Simulation summary

| formula | space group | functional | remark | result | lab value |
|---|---|---|---|---|---|
| Al2AsS4 | P4/nnc, no. 126 | hybrid DFT (HSE06) | - | calculated lowest direct bandgap 3.02 eV; calculated band gap including spin-orbit coupling 2.94 eV | - |
| RhAg2TlF8 | P2/m, no. 10 | hybrid DFT (HSE06) | - | calculated lowest direct bandgap 1.69 eV; calculated band gap including spin-orbit coupling 1.68 eV; calculated direct band gap with SOC 1.68 eV | - |
| PbTa3(PO4)6 | R3 | hybrid DFT (HSE06) | - | calculated lowest direct bandgap 3.29 eV; calculated band gap including spin-orbit coupling 1.25 eV | - |
| CuAg2LiCl4 | Pmn2_1, no. 31 | hybrid DFT (HSE06) | - | calculated lowest direct bandgap 2.79 eV; calculated band gap including spin-orbit coupling 2.74 eV | - |
| KCuSe | P63/mmc | hybrid DFT (HSE06) | - | calculated lowest direct bandgap 1.35 eV; calculated band gap including spin-orbit coupling 1.34 eV | - |
| CsSn3Br7 | C2/m | hybrid DFT (HSE06) | - | calculated lowest direct bandgap 2.67 eV; calculated band gap including spin-orbit coupling 2.46 eV; calculated direct band gap with SOC 2.60 eV | - |
| TiRb2Si6O15 | Cc, no. 9 | hybrid DFT (HSE06) | - | calculated lowest direct bandgap 5.55 eV; calculated band gap including spin-orbit coupling 5.55 eV | - |
| β-K2Te2 | P63/mmc | r²SCAN+rVV10 | - | calculated lowest direct bandgap 0.94 eV; calculated band gap including spin-orbit coupling 0.70 eV | - |
| ZrCaCl6 | C2/m, no. 12 | r²SCAN+rVV10 | - | calculated lowest direct bandgap 3.77 eV | - |
| PuICl2 | Cmcm, no. 63 | hybrid DFT (HSE06) | - | calculated lowest direct bandgap 2.43 eV | - |
| C9H18Cl4N3O2P3 | P-1, no. 2 | hybrid DFT (HSE06) | - | calculated lowest direct bandgap 5.86 eV; calculated band gap including spin-orbit coupling 5.86 eV | - |
| C3H5N5O | P2_1/c, no. 14 | hybrid DFT (HSE06) | - | calculated lowest direct bandgap 4.85 eV; calculated band gap including spin-orbit coupling 4.85 eV | - |
| FrP7 | Pbcm | r²SCAN+rVV10 | - | calculated lowest direct bandgap 1.41 eV; calculated band gap including spin-orbit coupling 1.41 eV; calculated direct band gap with SOC 1.41 eV | - |
| C10H4ClMnO4S | P-1, no. 2 | hybrid DFT (HSE06) | - | calculated lowest direct bandgap 3.21 eV; calculated band gap including spin-orbit coupling 3.18 eV | - |
| NaTl2Rh3F12 | R-3m | hybrid DFT (HSE06) | - | calculated lowest direct bandgap 3.33 eV; calculated band gap including spin-orbit coupling 3.14 eV; calculated direct band gap with SOC 3.21 eV | - |
| CsNa2Fe3P4O14Cl | C2/c, no. 15 | hybrid DFT (HSE06) | - | calculated lowest direct bandgap 4.24 eV | - |
| Zn2Cu2Mg3P4 | P-3m1, no. 164 | hybrid DFT (HSE06) | - | calculated lowest direct bandgap 1.34 eV; calculated band gap including spin-orbit coupling 0.13 eV; calculated direct band gap with SOC 1.32 eV | - |
| U3PbTl3Se8 | R-3m, no. 166 | hybrid DFT (HSE06) | - | calculated lowest direct bandgap 0.89 eV | - |
| CdGdCsSe3 | Cmcm, no. 63 | r²SCAN+rVV10 | - | calculated lowest direct bandgap 2.57 eV | band gap 2.6 eV (single crystal, (010) face) |
| NpNaO3 | Cc, no. 9 | hybrid DFT (HSE06) | - | calculated lowest direct bandgap 2.94 eV | - |
| Rb3GaBi2 | Ibam | r²SCAN+rVV10 | - | calculated lowest direct bandgap 0.31 eV; calculated band gap including spin-orbit coupling 0.00 eV | - |
| Co3Mg2O8 | P-1, no. 2 | hybrid DFT (HSE06) | - | calculated lowest direct bandgap 2.55 eV | - |
| RbLi2AsI6 | R-3 | hybrid DFT (HSE06) | - | calculated lowest direct bandgap 3.40 eV; calculated band gap including spin-orbit coupling 3.11 eV; calculated direct band gap with SOC 3.17 eV | - |
| C6H2ClLi2N9 | P1 | r²SCAN+rVV10 | - | calculated lowest direct bandgap 3.12 eV | - |
| Sn2Mg6Ge | P-3m1, no. 164 | hybrid DFT (HSE06) | - | calculated lowest direct bandgap 0.67 eV; calculated band gap including spin-orbit coupling 0.16 eV; calculated direct band gap with SOC 0.51 eV | - |
| SrN3Cl | P2_1/m, no. 11 | hybrid DFT (HSE06) | - | calculated lowest direct bandgap 5.79 eV; calculated band gap including spin-orbit coupling 5.59 eV | - |
| RhCoLa2O6 | P2_1/c, no. 14 | hybrid DFT (HSE06) | - | calculated lowest direct bandgap 1.29 eV | - |
| Al4TiO8 | C2/m | hybrid DFT (HSE06) | - | calculated lowest direct bandgap 4.19 eV; calculated band gap including spin-orbit coupling 4.16 eV | - |
| Pb3Fe2F12 | P-1 | hybrid DFT (HSE06) | - | calculated lowest direct bandgap 4.43 eV; calculated band gap including spin-orbit coupling 4.37 eV | - |
| Ti2Tb2O5S2 | I4/mmm, no. 139 | GW (G0W0 from r²SCAN) | 4f levels left out | calculated lowest direct bandgap 2.51 eV; quasiparticle residue at the top of the valence band 0.78; quasiparticle renormalization factor Z at the CBM 0.74 | - |
| Zn2ULaSb2O2 | P4mm, no. 99 | DFT (r2SCAN) | - | calculated lowest direct bandgap 0.12 eV; calculated band gap including spin-orbit coupling 0.00 eV | - |
| BiBa5SbO2 | P4/mmm, no. 123 | hybrid DFT (HSE06) | - | calculated lowest direct bandgap 0.82 eV; calculated band gap including spin-orbit coupling 0.52 eV; calculated direct band gap with SOC 0.52 eV | - |